{"compound": "Pd2Al", "space_group": "I4/mmm, #139", "system": "(001) surface, d_slab = 14.8 Å", "method": "DFT-HSE06", "remark": "doubtful: it includes the strain energy of another functional's geometry", "surface energy σ [J m-2]": 1.37}
{"compound": "TaAlB", "space_group": "Cmcm, #63", "system": "(100) surface, d_slab = 9.9 Å", "method": "r2SCAN+SOC", "remark": "doubtful: it includes the strain energy of another functional's geometry", "surface energy σ [J m-2]": 3.03}
{"compound": "PdCu4Zn5", "space_group": "P4/mmm, #123", "system": "(110) surface, d_slab = 8.3 Å", "method": "MACE-MPA-0 (machine-learned potential)", "remark": "doubtful: the cells may differ in a second way, such as a distortion that only some of them made, so their differences needn't come from the stated change", "surface energy σ [J m-2]": 1.01}
{"compound": "SrNi2In2", "space_group": "C2/m, #12", "system": "(110) surface, d_slab = 11.4 Å", "method": "HISS", "remark": "doubtful: it includes the strain energy of another functional's geometry", "surface energy σ [J m-2]": 0.96}
{"compound": "Ti2Pd3", "space_group": "Cmcm", "system": "(010) surface, 7.0 Å film", "method": "MEAM (force field)", "surface energy σ [J m-2]": 2.15}
{"compound": "Rh2InSn", "space_group": "I4/mmm, #139", "system": "(100) surface, d_slab = 8.7 Å", "method": "rev-vdW-DF2", "remark": "doubtful: it includes the strain energy of another functional's geometry", "surface energy σ [J m-2]": 1.09}
{"compound": "Ti2AgCu3", "space_group": "P3m1, #156", "system": "(11-20) surface, d_slab = 6.7 Å", "method": "DFT-HSE06", "remark": "doubtful: it includes the strain energy of another functional's geometry", "surface energy σ [J m-2]": 1.32}
{"compound": "ThZn4", "space_group": "I4/mmm, #139", "system": "(100) surface, d_slab = 6.3 Å", "method": "DFT-PBEsol", "surface energy σ [J m-2]": 1.51}